Computed values

According to DFT (LDA), FeCo2AlC in P4/mmm, #123 (remark: doubtful: it includes the strain energy of another functional's geometry) has an E_f of -0.28 eV/atom.

At the DFT-HSE06 level, MgNi3S4 in P-43m, #215 shows an E_f of -0.22 eV/atom.

According to DFT-r2SCAN, VRh in Cmmm, #65 has an E_f of -0.44 eV/atom.

According to mBEEF, CdPb3S3Se in Pmmm, #47 has an E_f of -0.52 eV/atom.

At the r²SCAN+SOC level, Ag2CdZn3Ga2S8 in P1, #1 (remark: doubtful: it includes the strain energy of another functional's geometry) shows an E_f of -0.80 eV/atom.

At the DFT-r2SCAN level, MgPb3Sn2Te6 in P3m1, #156 shows an E_f of -0.50 eV/atom.

According to DFT-PBEsol, Mg2Cu3In in Cmmm, #65 has an E_f of -0.05 eV/atom.

According to DFT-r2SCAN, BaAuInGe2 in I4mm, #107 has an E_f of -0.49 eV/atom.

According to optB88-vdW, Na2TiCrSe4 in P2/m, #10 (remark: doubtful: it includes the strain energy of another functional's geometry) has an E_f of -1.03 eV/atom.

According to optB88-vdW, Sr2PdPtCd6 in Amm2, #38 (remark: doubtful: it includes the strain energy of another functional's geometry) has an E_f of -0.43 eV/atom.

At the MACE-MPA-0 (machine-learned potential) level, ordered Sr0.5Ca0.5 in R-3m, #166 shows an E_f of 0.02 eV/atom.

At the DFT-PBEsol level, Na2ZnHfSeS3 in Cm shows an E_f of -1.09 eV/atom.

At the DFT (LDA) level, wolframite-type ScNbO4 in P2/c, #13 shows an E_f of -3.50 eV/atom.

At the PET-OMat-S (machine-learned potential) level, Mg3Zn4Se7 in R3m, #160 shows an E_f of -0.93 eV/atom.

At the DFT-PBEsol level, CsInBr3 in Fm-3m, #225 shows an E_f of -1.35 eV/atom.

According to DFT-PBEsol, TaRhCu2 in I4/mmm, #139 has an E_f of -0.16 eV/atom.

According to DFT-r2SCAN, NaBeP in P4/nmm has an E_f of -0.57 eV/atom.

At the PET-OMAD-S+D3(BJ) (machine-learned potential) level, LiTiRhSi in F-43m, #216 shows an E_f of -0.87 eV/atom.

According to optB86b-vdW, Hf2TiSe4Te2 in C2/m (remark: doubtful: it includes the strain energy of another functional's geometry) has an E_f of -1.09 eV/atom.

At the DFT-r2SCAN level, BaAlInSe2Te2 in Ama2 shows an E_f of -1.19 eV/atom.

At the DFT-PBEsol level, Cs4BiSb3N4 in Cm, #8 shows an E_f of -0.26 eV/atom.

At the MS-B86bl level, AgIrS2 in R-3m, #166 shows an E_f of -0.16 eV/atom.

At the DFT-r2SCAN level, Ga4Al2N3As3 in P-4m2 shows an E_f of -0.38 eV/atom.

According to MACE-MPA-0 (machine-learned potential), CdHgZnSe3 in Cc, #9 has an E_f of -0.52 eV/atom.

At the DFT-PBEsol level, ScAl2Si2 in P-3m1, #164 shows an E_f of -0.32 eV/atom.

According to DFT-HSE06, Au6LiAg in Cmmm has an E_f of -0.18 eV/atom.

According to DFT-r2SCAN, Ga3AlAsSbP2 in Pmm2, #25 has an E_f of -0.43 eV/atom.

At the DFT-PBEsol level, LaGaSi2 in P-3m1, #164 shows an E_f of -0.51 eV/atom.

At the PET-OMAD-S (machine-learned potential) level, La2AsSe in Pmmn, #59 shows an E_f of -1.70 eV/atom.

At the DFT-HSE06 level, SrHfPtAs2 in I-4m2, #119 shows an E_f of -1.12 eV/atom.

According to DFT-r2SCAN, Mg5Si in P-62m has an E_f of 0.09 eV/atom.

At the r²SCAN+D3(BJ) level, CsBiO2 in C2/c, #15 shows an E_f of -1.49 eV/atom.